Calculated properties

MACE-MPA-0 (machine-learned potential) run on rhombohedral AlBiO3 [No. 160], (0001) in-plane biaxial strain of -2.4% finished: total energy per atom referenced to zero strain = 15.75 meV atom⁻¹, average in-plane normal stress (+ tensile, − compressive) = -9.455 GPa
MACE-MPA-0 (machine-learned potential) run on ZrMoN2 [P-6m2], +1% biaxial strain in the (0001) plane finished: total energy per atom referenced to zero strain = 3.475 meV atom⁻¹, average in-plane normal stress (+ tensile, − compressive) = 4.855 GPa
PET-MAD-S 1.6+D3(BJ) (machine-learned potential) run on monoclinic Ge3N8Si3 [No. 6], (001) in-plane biaxial strain of -1% finished: total energy per atom referenced to zero strain = 3.042 meV atom⁻¹, average in-plane normal stress (+ tensile, − compressive) = -4.349 GPa
EAM (force field) run on gamma′-Co3Ta, (111) in-plane biaxial strain of -3% finished: total energy per atom referenced to zero strain = 31.61 meV atom⁻¹, average in-plane normal stress (+ tensile, − compressive) = -14.54 GPa